Crystal, Method, Remark, Ea relative to separately adsorbed reactants [eV]
the reaction RuO(OH)* + H* → RuO* + H2O* on Ru(0001), r2SCAN+rVV10//rev-vdW-DF2, "the same calculation in rev-vdW-DF2 missed its lab check; the saddle is only one stage's, and another may be higher; DFT didn't follow the whole path; the saddle is mainly another motion than the bond's breaking", 1.23